DFT results

crystal & symmetry & system & method & frequency below which heat is carried (50%) [cm-1] & frequency below which heat is carried (90%) [cm-1] \\
\hline
dysprosium oxyfluoride & R-3m & calculated at 300 K & DFT (r2SCAN) & 69 & 187 \\
Sr₄SeS₃ & P4/mmm & calculated at 300 K & r2SCAN+rVV10 & 60 & 129 \\